Simulation summary

crystal & system & functional & remark & one-third of the trace of the ¹⁷O hyperfine tensor [MHz] & smallest-magnitude principal component of the oxygen-17 hyperfine interaction [MHz] & ¹⁷O hyperfine principal value (intermediate in magnitude) [MHz] & ¹⁷O hyperfine tensor eigenvalue of greatest magnitude [MHz] \\
\hline
InGaZnO$_{4}$ (amorphous, quench rate = 270 K/ps) & O atom (neighbours Zn at 1.91 Å (which has 3 O), Zn at 1.93 Å (4 O), Zn at 2.07 Å (4 O), In at 2.24 Å (5 O); 2.67 Å from the defect) at an O vacancy (charge +1; the missing O was bonded to 2 In, 1 Ga and 1 Zn; nearest metals Ga at 1.9 Å, Zn at 2.0 Å, In at 2.2 Å, In at 2.3 Å and In at 3.7 Å) & DFT-r2SCAN & not checked against measurements; a learned potential made the glass; it may ionize in a larger cell; this form is never the stable one in HSE06 & -62.6 & -57.7 & -58.1 & -72.1 \\